GGA-PBE predicts that the Ni_Pd⁰ defect in PdNiP (P31m) (supercell of 27 atoms) has an electronic density of states near the Fermi level (within about 0.4 eV) of 0.543 states/eV per atom. GFN1-xTB (tight binding) predicts that the Se_S defect (6-fold site) in Nb3S4 (P63/m) (substitution level 1/16) has an electronic density of states near the Fermi level (within about 0.4 eV) of 0.754 states/eV per atom. r2SCAN+SOC predicts that a neutral Zr vacancy (5-fold site) in Zr2TaNb5N5 (Pmm2) (26-atom cell) has an electronic density of states near the Fermi level (within about 0.4 eV) of 0.516 states/eV per atom. DFT-LDA gives S substituting for Br in MnNbBr6 (P-31m) (16.7% S) an electronic density of states near the Fermi level (within about 0.4 eV) of 0.294 states/eV per atom, a spin polarisation of the electronic states near the Fermi level of 25.94 %, a net spin magnetic moment per cell of 4.69 μ_B and a maximum atom-resolved spin moment of 3.907 μ_B. AM05 gives K2Mg3Ga3 (R3m) an electronic density of states near the Fermi level (within about 0.4 eV) of 0.312 states/eV per atom. RPBE predicts that TiIn3O6 (R3) (remark: doubtful) has an electronic density of states near the Fermi level (within about 0.4 eV) of 0.284 states/eV per atom and a spin polarisation of the electronic states near the Fermi level of 41.64 %. GGA-PBE predicts that N substituting for C (next to 3 Hf and 3 W) in Hf2W2C3 (R-3m) (1 in 12) has an electronic density of states near the Fermi level (within about 0.4 eV) of 0.440 states/eV per atom. GGA-PBE gives Hf3NbN4 (Pm-3m) an electronic density of states near the Fermi level (within about 0.4 eV) of 0.400 states/eV per atom.